Calculated properties

formula & symmetry & theory & remark & enthalpy of mixing ΔH_mix from the C2/c end members LaAlGeO₅ and LaAlSiO₅ [meV per atom] \\
\hline
La2Al2SiGeO10 & C2 & OFR2 & doubtful: the cell and its end members may not have kept one structure & 2.881 \\